{"formula": "interstitially incorporated H close to where the SiO2 film meets the 4H-SiC(11-20) substrate", "case": "2.2 Å into the amorphous SiO2 from interface 1, bonded to 1 O at charge +1, bonded to 1 O at charge -1", "xc": "TASK", "remark": "one site in one model; includes a wider rearrangement of the stack; the defect moves or rebonds away from this site; the H stays a proton, with its electrons on the stack's own atoms; its depth differs with its charge; the same calculation in HSE06 missed its lab check", "transition level above valence band of 4H-SiC (+1/-1) [eV]": 2.59}